DFT-r2SCAN predicts that YAuGa2 (Cmcm) has a worst-axis ρ0λ of 24.5 ×10⁻¹⁶ Ω m².

DFT-r2SCAN predicts that Y2AgIn2 (C2/m) has an interband imaginary permittivity ε″ at 0.5 eV of 57, an interband imaginary permittivity ε″ at 0.75 eV of 45, an interband imaginary permittivity ε″ at 1 eV of 38, an interband imaginary permittivity ε″ at 1.25 eV of 26, an interband imaginary permittivity ε″ at 1.5 eV of 17 and an interband imaginary permittivity ε″ at 2 eV of 10.

DFT-r2SCAN predicts that Y2Pt3CuGa4 (P-4m2) has a DOS(EF) of 0.52 per eV per atom.

r2SCAN+U+rVV10 predicts that PbMnSn2Cl8 (P-1) has a Weiss temperature θW of -3.4 K.